Computed values

* lithium fluoride (LiF), (001) thin film, t ≈ 10 Å, outermost Li atoms replaced with Na: PBEsol ionization energy 6.34 eV
* RuPdGe$_2$ in P2$_1$, #4, (100) facet, 9.8 Å slab: PBEsol electron affinity 4.36 eV
* WMoSe4 in Pmmn: CHGNet 0.3.0+D3(BJ) (machine-learned potential) volume 19.9 Å³/atom
* CaZn$_2$Sb$_2$ in P-3m1, #164, (11-20) facet, 8.8 Å slab: PBEsol mean distance to the nearest neighbour 2.742 Å, distance between the film's outermost nuclei 7.156 Å, shortest distance between two atoms 2.625 Å
* InGa$_4$As$_5$ in Imm2, #44, (100) facet, 8.3 Å slab: PBE electron affinity 3.90 eV
* NbMoSe$_4$, freestanding sheet: PBEsol density of states within about 0.4 eV of the Fermi level 0.618 states/eV per atom
* lanthanum hexaboride (LaB$_6$) in Pm-3m, #221, calcium incorporated on the lanthanum sublattice (CaLa), site fraction 1/4: PBEsol (remark: doubtful) substitution energy 1.15 eV
* Bi$_2$FeAlO$_6$ in R3, #146, cadmium incorporated on the bismuth sublattice (CdBi) (site 1 of 2), site fraction 1/8: PBEsol (remark: not the ground state; doubtful) substitution energy 1.39 eV